r2SCAN on PBEsol geometries gives Os on W's site at the 1/2⟨111⟩ edge dislocation in cubic W (tungsten) (Im$\bar{3}$m, no. 229) (b = 1/2⟨111⟩, ξ ∥ ⟨112⟩, (110) glide plane, defect repeated periodically every 7.7 Å along the line) (remark: this method missed its lab check) a binding energy to the dislocation (positive if they attract) of 1.18 eV.
B2GP-PLYP-D3(BJ)//ωB97X-D3(BJ) predicts that the gas-phase dissociative ionization e⁻ + CHF3 → CHF2 + F⁺ + 2 e⁻ (remark: this method's mean absolute error is over its lab check's limit) has a thermochemical threshold energy at 0 K of 22.68 eV.
transition-state theory on HSE06-D3(BJ)//r2SCAN+rVV10 gives the reaction [C4H9S]* + Hf(NMe2)4 → NMe2* + [C4H9S]Hf(NMe2)3 (Hf(NMe2)4 = tetrakis(dimethylamido)hafnium) at a full inhibitor layer of butanethiol (bound by BuSH + OH* → C4H9S* + H2O; 3.1 per nm²) on a-Ta$_{2}$O$_{5}$ (4.7 OH/nm²) (lateral cell area 1.27 nm², under 10 Pa of gas) (remark: not checked against measurements; no saddle was found; one patch of a glass that a learned potential made; the adsorbed product is only the whole precursor, with a bridging ligand; the products lie above the transition state; the slab has a lower form; with estimated vibrations) a log10 of the net rate per site in s⁻¹, ignoring competing reactions (150 °C) of 3.6, a log10 of the net rate per site in s⁻¹, ignoring competing reactions (250 °C) of 3.5 and a log10 of the net rate per site in s⁻¹, ignoring competing reactions (350 °C) of 3.4.
HSE06 (partly with r2SCAN force constants) + T-matrix and Boltzmann transport gives B on Ga's site in wurtzite GaN (P63mc) (neutral, 1e20 defects/cm³) (remark: the same calculation in r2SCAN missed its lab check; from a small supercell, whose images affect the defect strongly) a mean phonon-defect scattering rate (1 THz) of 0.046 ns⁻¹, a mean phonon-defect scattering rate (1.5 THz) of 0.23 ns⁻¹, a mean phonon-defect scattering rate (2 THz) of 0.70 ns⁻¹, a mean phonon-defect scattering rate (3 THz) of 3.4 ns⁻¹, a mean phonon-defect scattering rate (4 THz) of 11 ns⁻¹ and a mean phonon-defect scattering rate (6 THz) of 52 ns⁻¹.
r2SCAN predicts that an O atom (bonded to 1 In, 1 Ga and 1 Zn at 1.87 to 2.05 Å) in amorphous InGaZnO4 (cooled at 270 K/ps) (defect-free, quenched sample 7) (remark: such values missed their lab check; a learned potential made the glass) has a quadrupole coupling C_Q of ¹⁷O of 5.46 MHz and a field-gradient asymmetry η of 0.22.
rev-vdW-DF2//r2SCAN+rVV10 predicts that (2,4-dimethylpentadienyl)(ethylcyclopentadienyl)ruthenium adsorbed on a full inhibitor layer of bis(dimethylamino)dimethylsilane (bound by SiMe2(NMe2)2 + H* → SiC4H12N* + C2H7N; 0.7 per nm²) on SiOCH model surface of methylated a-SiO$_{2}$ (2.8 Si-CH$_{3}$/nm², 1.4 OH/nm²) (1.45 nm² supercell) (remark: not checked against measurements; one patch of a glass that a learned potential made; the slab may have a lower form) has a molecular adsorption energy (negative if bound) of -0.66 eV.
r2SCAN+rVV10 predicts that layered hexagonal phase of Al$_{0.75}$Sc$_{0.25}$N with zirconium on 6.25% of the cation sites and a compensating cation-vacancy concentration of 2.08% of those sites, constrained to stay flat (stress-free, Al$_{32}$Sc$_{12}$Zr$_{3}$N$_{48}$ SQS supercell, one configuration) has a volume per cation site of 21.88 Å³ and a c/a ratio of 1.256.
ωB97X-D3(BJ) predicts that gaseous TiF3(OH)⁺ (doublet, cation of: trifluoro(hydroxo)titanium) has a Hirshfeld charge on the Ti atom of 1.01 e, a Hirshfeld charge on each F atom of -0.13 e, a Hirshfeld charge on the hydroxo ligand of 0.37 e, a Hirshfeld spin population on the Ti atom of 0.02, a Hirshfeld spin population on each F atom of 0.01 and a Hirshfeld spin population on the hydroxo ligand of 0.96.
HSE06 predicts that Si on W's site in free-standing monolayer 2H-WS2 (remark: a charge is only barely stable; such values missed their lab check) has a transition level above valence band (+1/0) of 0.09 eV, a transition level below conduction band (+1/0) of 2.27 eV and a transition level relative to the vacuum level (+1/0) of -6.02 eV.
LDA gives antipolar orthorhombic (Pbca) ZrO$_{2}$ doped with 6.25 cat.% Si (coherent with the (001) plane of the polar phase at +3% biaxial strain, in its own most stable orientation, one SQS supercell (Zr$_{30}$Si$_{2}$O$_{64}$)) (remark: not checked against measurements) a shortest edge of the pseudocubic cell of 4.843 Å, a middle edge of the pseudocubic cell of 5.154 Å and a longest edge of the pseudocubic cell of 5.394 Å.
RPBE gives carbon at the Σ11 (332)[1$\bar{1}$0] symmetric tilt boundary of body-centered cubic Mo (one solute per 0.93 nm² of boundary area) (remark: the same calculation in r2SCAN missed its lab check) a segregation energy from an interstitial site in bulk Mo (negative if bound) (most stable site) of -1.98 eV.
r2SCAN gives an interstitial Al solute atom in hydrogenated amorphous silicon carbonitride SiCN:H (21% H) (charge state q = 0, arithmetic mean over cells) (remark: the glass is a bond-switching model; the guest binds to a flaw of the glass in some cells) a Bader charge of Al (at the start of migration) of 2.34 e, a net spin moment (at the start of migration) of 1 μB, a distance from Al to its nearest atom (at the start of migration) of 1.88 Å and a strain energy of the glass (at the start of migration) of 3.11 eV.
r2SCAN gives an In atom (with a share of the trapped electrons; neighbours O at 2.17, 2.19, 2.20 and 2.39 Å; nearest metal In at 2.97 Å; 1.95 Å from the defect) at an O vacancy holding one H (charge -1; as H on metal; the missing O was bonded to 3 In and 1 Zn; nearest metals In at 1.7 Å, In at 2.0 Å, In at 2.3 Å, In at 3.5 Å and In at 3.9 Å) in amorphous In-Ga-Zn oxide (In:Ga:Zn = 10:1:1) (remark: such values missed their lab check, which had only other elements; a learned potential made the glass; it may ionize in a larger cell; metals trap two of the electrons, and in HSE06 such forms are almost never as stable as charge +1) a quadrupole coupling C_Q of ¹¹⁵In of -230 MHz and a field-gradient asymmetry η of 0.76.
RPBE predicts that off-center O on Rh's site in cubic Rh (metallic rhodium) (Fm$\bar{3}$m, no. 225) (remark: not checked against measurements) has a formation energy relative to that of O's most stable site of 0.21 eV.
PBEsol gives the Σ5 (110)/(7$\bar{1}$0) asymmetric tilt grain boundary with a [001] tilt axis in FCC Ir (remark: not checked against measurements) a work of separation of 5.04 J/m².
r2SCAN + T-matrix and Boltzmann transport gives C on Al's site in wurtzite AlN (P63mc) (charge +1, no free-carrier scattering, 1e20 defects/cm³) (remark: this method missed its lab check on dopants that give free carriers) a mean phonon-defect scattering rate from the mass change alone (2 THz) of 0.033 ns⁻¹, a mean phonon-defect scattering rate from the mass change alone (3 THz) of 0.16 ns⁻¹, a mean phonon-defect scattering rate from the mass change alone (4 THz) of 0.51 ns⁻¹, a mean phonon-defect scattering rate from the mass change alone (6 THz) of 2.7 ns⁻¹, a mean phonon-defect scattering rate from the mass change alone (8 THz) of 15 ns⁻¹ and a mean phonon-defect scattering rate from the mass change alone (12 THz) of 57 ns⁻¹.